Computed values

crystal  system  functional  remark  result
silver substituting for aluminum at the (211) twin boundary in θ-CuAl2  substituting for Al 1.5 Å from the boundary plane, one solute atom per 0.74 nm²  r2SCAN  not checked against measurements  segregation energy relative to a substitutional site in bulk CuAl2 (negative = favorable segregation) -0.29 eV
P on a Cu site at the metastable structure of the coincident-site interface of θ-CuAl2(001) (Al termination) with WC-type TaN(0001) (N termination)  one solute atom per 1.08 nm², matched at 3:15 surface cells, rotated by 15°, TaN strained by 0.1% and -3.7%  r2SCAN  not checked against measurements; an idealized interface, with no sites tried inside the TaN; the clean interface may be only metastable; a lower structure may exist  segregation energy at the most stable site, relative to a substitutional site in bulk CuAl2 (negative = favorable segregation) -1.10 eV
Ti substituting for Al at the coincidence interface of Al-terminated θ-CuAl2(001) with two sheets of graphene  substituting on the most open Al site, one solute atom per 1.08 nm², matched at 3:20 surface cells, rotated by 15°, graphene strained by 3.5% and -0.4%  r²SCAN+rVV10  not checked against measurements; an idealized interface, with no sites tried inside the graphene  segregation energy relative to a substitutional site in bulk CuAl2 (negative = favorable segregation) 0.63 eV
Ni substituted on the Al sublattice at the Al-terminated θ-CuAl2(001) ‖ O-terminated α-quartz SiO2(0001) coincidence interface  substituting for Al 1.7 Å from the interface plane, one solute atom per 1.08 nm², matched at 3:5 surface cells, rotated by 15°, SiO2 strained by 3.5% and -0.4%  r2SCAN  not checked against measurements; an idealized interface, with no sites tried inside the SiO2; the partner has distorted; may depend strongly on the coverage; the solute relaxes over 1 Å off that site  segregation energy relative to a substitutional site in bulk CuAl2 (negative = favorable segregation) -0.79 eV